{"compound": "CuAgCs2Br6(100) surface", "space_group": "I4/mmm", "system": "7.4 Å thick", "method": "HSE06", "mean NN distance [Å]": 2.664, "film thickness t from the outermost nuclear positions [Å]": 6.983, "shortest interatomic distance [Å]": 2.325}
{"compound": "PtSSe", "space_group": "P3m1", "system": "neutral antisite Pt on the Se sublattice (Pt_Se) (site 2 of 3), periodic cell with 36 atoms", "method": "rev-vdW-DF2", "density of electronic states g(E) within roughly 0.4 eV on either side of the Fermi level [states/eV per atom]": 0.195}
{"compound": "MgZr2Al", "space_group": "P4/mmm", "system": "neutral Ar interstitial, 36-atom cell, from the pure elements", "method": "PET-OMat-S (machine-learned potential)", "energy of formation [eV]": 2.58}
{"compound": "NbWS3Te", "space_group": "Pm", "system": "neutral S vacancy (site 3 of 3), 36-atom cell, from the pure elements", "method": "r²SCAN+D3(BJ)", "energy of formation [eV]": 3.41}
{"compound": "ZrSn3S8", "space_group": "P3m1", "system": "As substituting for S (site 4 of 8), 1 in 24", "method": "HSE06+D3(BJ)", "remark": "doubtful: a hybrid seldom loses a moment, so this one has probably kept a false state from its start", "theoretical largest energy gap near the Fermi level [eV]": 1.140, "theoretical HOMO-LUMO energy gap ΔE_HL [eV]": 0.000, "M_tot per cell [μB]": 0.000, "maximum local spin moment [μB]": 0.000}
{"compound": "BiRhCa(010) surface", "space_group": "Pnma", "system": "4.7 Å thick", "method": "r²SCAN+SOC", "remark": "doubtful: it includes the strain energy of another functional's geometry", "surface energy σ [J/m2]": 0.63}
{"compound": "Hf2Ta2SSe7", "space_group": "P3m1", "system": "neutral Ta interstitial, 36-atom cell, from the pure elements", "method": "MACE-MPA-0 (machine-learned potential)", "remark": "doubtful: it includes the strain energy of another functional's geometry", "energy of formation [eV]": 0.64}
{"compound": "ZnAg2GeS4", "space_group": "Pmn21", "method": "r2SCAN", "conduction-band effective mass [m0]": 0.19}
{"compound": "AgMoZr6(100) surface", "space_group": "C2/m", "system": "7.0 Å thick", "method": "HSE06", "remark": "doubtful: it includes the strain energy of another functional's geometry", "surface energy σ [J/m2]": 1.64}
{"compound": "La6GeTe5(010) surface", "space_group": "C2/m", "system": "20.2 Å thick", "method": "r²SCAN+rVV10", "remark": "doubtful: it includes the strain energy of another functional's geometry", "surface energy σ [J/m2]": 0.83}
{"compound": "Al5As3Se3", "space_group": "Pm", "system": "neutral As self-interstitial (As_i), periodic cell with 33 atoms", "method": "rVV10", "M_tot per cell [μB]": 0.999, "maximum local spin moment [μB]": 0.233}
{"compound": "Ag2S3", "space_group": "Fdd2", "system": "(010) surface, 12.3 Å film", "method": "r2SCAN", "VBM depth below vacuum [eV]": 5.52}